First-principles data

CuAl$_7$ (C2/m), external pressure of 1.5 GPa / DFT-PBE / density of states within about 0.2 eV of the Fermi level 0.370 states/eV per atom
ordered Hf$_{0.5}$Ti$_{0.5}$Ge (Cmmm), at the lattice parameters of HfTiSi$_2$ / DFT-PBE / density of states within about 0.2 eV of the Fermi level 0.439 states/eV per atom / mean Fermi velocity 4.124 10⁵ m/s
SrCeCuO$_4$ (I4mm), external pressure of 10 GPa / DFT-PBE (remark: doubtful) / density of states within about 0.2 eV of the Fermi level 0.503 states/eV per atom
Li$_2$Ba$_2$Cd$_3$Sn$_3$ (Cm), (100) biaxial strain, ε = -1.5% / DFT-PBEsol / density of states within about 0.2 eV of the Fermi level 0.482 states/eV per atom
TaVS4 (P-6m2) / DFT (LDA) / density of states within about 0.2 eV of the Fermi level 0.723 states/eV per atom / spin polarisation near the Fermi level -17.49 % / largest spin moment on one atom 0.670 μB
molybdenum monocarbide (P6$_3$/mmc) / rev-vdW-DF2 / density of states within about 0.2 eV of the Fermi level 0.378 states/eV per atom / mean Fermi velocity 3.804 10⁵ m/s
BiSbO$_2$Te$_2$ (Cmmm), at the lattice parameters of BiSbO$_2$Se$_2$ / DFT-r2SCAN / density of states within about 0.2 eV of the Fermi level 0.336 states/eV per atom
Sn2CGe (Pmm2) / DFT-r2SCAN (remark: doubtful) / density of states within about 0.2 eV of the Fermi level 0.274 states/eV per atom / mean Fermi velocity 7.948 10⁵ m/s
HfCoNi$_2$Si$_4$ (Pm), uniaxial strain ∥ [100]: +2%, transverse dimensions constant / WC / density of states within about 0.2 eV of the Fermi level 0.435 states/eV per atom
MnCoS (F$\bar{4}$3m) / DFT-PBEsol / density of states within about 0.2 eV of the Fermi level 0.626 states/eV per atom / mean Fermi velocity 2.461 10⁵ m/s / spin polarisation near the Fermi level 99.45 % / shear modulus (Hill average) 19.08 GPa / Young's modulus (Hill average) 55.08 GPa / elastic constant C11 192.1 GPa
LaCaBi (I4/mmm), at the lattice parameters of SrCaBi / DFT-PBEsol / density of states within about 0.2 eV of the Fermi level 0.903 states/eV per atom
tantalum nitride (P6$_3$/mmc), (0001) biaxial strain, ε = -3% / AM05 / density of states within about 0.2 eV of the Fermi level 0.194 states/eV per atom / mean Fermi velocity 5.821 10⁵ m/s / energy relative to the unstrained cell 50.39 meV/atom / mean in-plane stress, positive in tension -27.16 GPa
NbWS$_2$Se$_2$ (P3m1) / DFT (LDA) / density of states within about 0.2 eV of the Fermi level 0.466 states/eV per atom
GeCo (Pm$\bar{3}$m) / PW91 / density of states within about 0.2 eV of the Fermi level 0.654 states/eV per atom / mean Fermi velocity 3.643 10⁵ m/s / spin polarisation near the Fermi level -36.95 % / largest spin moment on one atom 0.752 μB
LaNdBi$_2$ (R$\bar{3}$m) / DFT-PBE / density of states within about 0.2 eV of the Fermi level 1.530 states/eV per atom / mean Fermi velocity 1.222 10⁵ m/s / spin polarisation near the Fermi level 84.78 % / largest spin moment on one atom 3.129 μB
ordered Hf$_{0.5}$Ti$_{0.5}$N (P$\bar{6}$m2) / DFT-r2SCAN / density of states within about 0.2 eV of the Fermi level 0.471 states/eV per atom / spin polarisation near the Fermi level 23.77 % / largest spin moment on one atom 0.616 μB
TaVCSn (Pmm2), external pressure of 10 GPa / DFT-PBE / density of states within about 0.2 eV of the Fermi level 0.537 states/eV per atom
La$_3$Ni$_2$B$_2$N$_3$ (I4/mmm), (001) biaxial strain, ε = +2.4% / DFT (LDA) / density of states within about 0.2 eV of the Fermi level 0.335 states/eV per atom / energy relative to the unstrained cell 12.94 meV/atom / mean in-plane stress, positive in tension 6.315 GPa
Na$_2$TlIn (F$\bar{4}$3m) / AM05 / density of states within about 0.2 eV of the Fermi level 0.278 states/eV per atom / mean Fermi velocity 7.361 10⁵ m/s
TiSSe (P$\bar{3}$m1), at the lattice parameters of ZrSSe / PBE+D3(BJ) (remark: doubtful) / density of states within about 0.2 eV of the Fermi level 0.216 states/eV per atom
NbWS$_4$ (P$\bar{6}$m2), external pressure of 1 GPa / optB88-vdW / density of states within about 0.2 eV of the Fermi level 0.434 states/eV per atom
RhCo (Pm-3m) / DFT-PBE / density of states within about 0.2 eV of the Fermi level 1.421 states/eV per atom / mean Fermi velocity 3.128 10⁵ m/s / spin polarisation near the Fermi level -74.34 % / largest spin moment on one atom 2.101 μB / energy relative to the P-6m2 structure 119.4 meV/atom
Ba$_2$SnNbO$_6$ (P4/mmm) / DFT-PBE (remark: doubtful) / density of states within about 0.2 eV of the Fermi level 0.071 states/eV per atom
ZnSiAsSb (R3m) / DFT-PBE / density of states within about 0.2 eV of the Fermi level 0.339 states/eV per atom / mean Fermi velocity 4.321 10⁵ m/s